Task: estimate the GGA-PBEsol result for the (11-20) surface of HfMoN2 [P-6m2] (4.5 Å film).
Answer: workfunction 3.74 eV